When AcNi2Ge (R-3m) is calculated with r2SCAN meta-GGA, the H2O adsorption energy using the regularized-restored SCAN (r²SCAN) functional is -0.62 eV.

When monoclinic Ag8Al2Ga(010) surface (No. 11) (slab: large) is calculated with r2SCAN meta-GGA, the H2O adsorption energy using the regularized-restored SCAN (r²SCAN) functional is -0.38 eV, the NH3 adsorption energy using the regularized-restored SCAN (r²SCAN) functional is -0.64 eV and the r²SCAN relative adsorption energy ΔΔE_ads(H2O − NH3) is 0.263 eV.

We ran r2SCAN meta-GGA on orthorhombic SiWZr (No. 62) and found that its H2O adsorption energy using the regularized-restored SCAN (r²SCAN) functional is -0.93 eV, its NH3 adsorption energy using the regularized-restored SCAN (r²SCAN) functional is -1.21 eV and its r²SCAN relative adsorption energy ΔΔE_ads(H2O − NH3) is 0.281 eV.

We ran r2SCAN meta-GGA on orthorhombic CoNiSi(210) surface (No. 62) and found that its H2O adsorption energy using the regularized-restored SCAN (r²SCAN) functional is -0.54 eV, its NH3 adsorption energy using the regularized-restored SCAN (r²SCAN) functional is -0.98 eV and its r²SCAN relative adsorption energy ΔΔE_ads(H2O − NH3) is 0.439 eV.

We ran r2SCAN meta-GGA on tetragonal MoTaTi(110) surface (No. 107) (slab: large) and found that its H2O adsorption energy using the regularized-restored SCAN (r²SCAN) functional is -0.77 eV, its NH3 adsorption energy using the regularized-restored SCAN (r²SCAN) functional is -0.95 eV and its r²SCAN relative adsorption energy ΔΔE_ads(H2O − NH3) is 0.183 eV.

When tetragonal Cu3Rh(112) surface (No. 139) is calculated with r2SCAN meta-GGA, the H2O adsorption energy using the regularized-restored SCAN (r²SCAN) functional is -0.55 eV, the NH3 adsorption energy using the regularized-restored SCAN (r²SCAN) functional is -1.08 eV and the r²SCAN relative adsorption energy ΔΔE_ads(H2O − NH3) is 0.53 eV.

We ran r2SCAN meta-GGA on monoclinic CuRhZr2(100) surface (No. 11) and found that its H2O adsorption energy using the regularized-restored SCAN (r²SCAN) functional is -1.00 eV, its NH3 adsorption energy using the regularized-restored SCAN (r²SCAN) functional is -1.20 eV and its r²SCAN relative adsorption energy ΔΔE_ads(H2O − NH3) is 0.201 eV.

We ran r2SCAN meta-GGA on the (0001) surface of Cu15Te8 (P3m1) and found that its H2O adsorption energy using the regularized-restored SCAN (r²SCAN) functional is -0.25 eV, its NH3 adsorption energy using the regularized-restored SCAN (r²SCAN) functional is -0.53 eV and its r²SCAN relative adsorption energy ΔΔE_ads(H2O − NH3) is 0.282 eV.

We ran r2SCAN meta-GGA on trigonal As2CoNi(10-10) surface (No. 164) and found that its H2O adsorption energy using the regularized-restored SCAN (r²SCAN) functional is -0.38 eV, its NH3 adsorption energy using the regularized-restored SCAN (r²SCAN) functional is -0.70 eV and its r²SCAN relative adsorption energy ΔΔE_ads(H2O − NH3) is 0.324 eV.

When cubic AlCu7(111) surface (No. 225) is calculated with r2SCAN meta-GGA, the H2O adsorption energy using the regularized-restored SCAN (r²SCAN) functional is -0.51 eV, the NH3 adsorption energy using the regularized-restored SCAN (r²SCAN) functional is -0.85 eV and the r²SCAN relative adsorption energy ΔΔE_ads(H2O − NH3) is 0.336 eV.

When tetragonal CoGePr(001) surface (No. 129) is calculated with r2SCAN meta-GGA, the H2O adsorption energy using the regularized-restored SCAN (r²SCAN) functional is -0.65 eV, the NH3 adsorption energy using the regularized-restored SCAN (r²SCAN) functional is -0.60 eV and the r²SCAN relative adsorption energy ΔΔE_ads(H2O − NH3) is -0.047 eV.

We ran r2SCAN meta-GGA on the (120) surface of CoNiAs (Amm2) and found that its H2O adsorption energy using the regularized-restored SCAN (r²SCAN) functional is -0.79 eV, its NH3 adsorption energy using the regularized-restored SCAN (r²SCAN) functional is -1.24 eV and its r²SCAN relative adsorption energy ΔΔE_ads(H2O − NH3) is 0.444 eV.

We ran r2SCAN meta-GGA on TaCoSi (Pnma) and found that its H2O adsorption energy using the regularized-restored SCAN (r²SCAN) functional is -1.11 eV, its NH3 adsorption energy using the regularized-restored SCAN (r²SCAN) functional is -1.46 eV and its r²SCAN relative adsorption energy ΔΔE_ads(H2O − NH3) is 0.347 eV.

When tetragonal Bi2O2Te(001) surface (No. 139) is calculated with r2SCAN meta-GGA, the H2O adsorption energy using the regularized-restored SCAN (r²SCAN) functional is -0.60 eV.

We ran r2SCAN meta-GGA on tetragonal Cu2Er2Mg(201) surface (No. 127) and found that its H2O adsorption energy using the regularized-restored SCAN (r²SCAN) functional is -0.96 eV, its NH3 adsorption energy using the regularized-restored SCAN (r²SCAN) functional is -1.09 eV and its r²SCAN relative adsorption energy ΔΔE_ads(H2O − NH3) is 0.13 eV.

When orthorhombic CoMnP(210) surface (No. 62) (slab: large) is calculated with r2SCAN meta-GGA, the H2O adsorption energy using the regularized-restored SCAN (r²SCAN) functional is -0.41 eV.

We ran r2SCAN meta-GGA on rhombohedral Hf4InRu5 (No. 166) (slab: large) and found that its H2O adsorption energy using the regularized-restored SCAN (r²SCAN) functional is -0.82 eV, its NH3 adsorption energy using the regularized-restored SCAN (r²SCAN) functional is -1.00 eV and its r²SCAN relative adsorption energy ΔΔE_ads(H2O − NH3) is 0.177 eV.

We ran r2SCAN meta-GGA on orthorhombic CuFeIrS4(101) surface (No. 74) and found that its H2O adsorption energy using the regularized-restored SCAN (r²SCAN) functional is -0.94 eV, its NH3 adsorption energy using the regularized-restored SCAN (r²SCAN) functional is -1.32 eV and its r²SCAN relative adsorption energy ΔΔE_ads(H2O − NH3) is 0.379 eV.

When tetragonal Cu2Ge2Tm(103) surface (No. 139) is calculated with r2SCAN meta-GGA, the H2O adsorption energy using the regularized-restored SCAN (r²SCAN) functional is -0.86 eV, the NH3 adsorption energy using the regularized-restored SCAN (r²SCAN) functional is -1.09 eV and the r²SCAN relative adsorption energy ΔΔE_ads(H2O − NH3) is 0.233 eV.

When hexagonal AgErGe(11-21) surface (No. 189) is calculated with r2SCAN meta-GGA, the H2O adsorption energy using the regularized-restored SCAN (r²SCAN) functional is -1.20 eV, the NH3 adsorption energy using the regularized-restored SCAN (r²SCAN) functional is -1.31 eV and the r²SCAN relative adsorption energy ΔΔE_ads(H2O − NH3) is 0.109 eV.

We ran r2SCAN meta-GGA on cubic B6Co21In2(111) surface (No. 225) and found that its H2O adsorption energy using the regularized-restored SCAN (r²SCAN) functional is -0.69 eV.

We ran r2SCAN meta-GGA on orthorhombic CoOsY(001) surface (No. 74) (slab: large) and found that its H2O adsorption energy using the regularized-restored SCAN (r²SCAN) functional is -1.12 eV, its NH3 adsorption energy using the regularized-restored SCAN (r²SCAN) functional is -1.13 eV and its r²SCAN relative adsorption energy ΔΔE_ads(H2O − NH3) is 0.012 eV.

When tetragonal Ge4HfNi15(115) surface (No. 123) is calculated with r2SCAN meta-GGA, the H2O adsorption energy using the regularized-restored SCAN (r²SCAN) functional is -1.04 eV, the NH3 adsorption energy using the regularized-restored SCAN (r²SCAN) functional is -1.28 eV and the r²SCAN relative adsorption energy ΔΔE_ads(H2O − NH3) is 0.238 eV.

When hexagonal BeCu4Er(0001) surface (No. 187) (slab: large) is calculated with r2SCAN meta-GGA, the H2O adsorption energy using the regularized-restored SCAN (r²SCAN) functional is -0.98 eV, the NH3 adsorption energy using the regularized-restored SCAN (r²SCAN) functional is -1.17 eV and the r²SCAN relative adsorption energy ΔΔE_ads(H2O − NH3) is 0.19 eV.